Compound, System, Method, Remark, Excess energy per atom relative to the bulk metal [eV], Binding energy per atom relative to free atoms (positive = bound) [eV]
2-atom Mg cluster on bare β-Si3N4(0001), "lowest form found, unreacted with the surface", r2SCAN+rVV10, "this method missed its lab check; the surface is metastable, as it has a lower form", -1.69, 3.51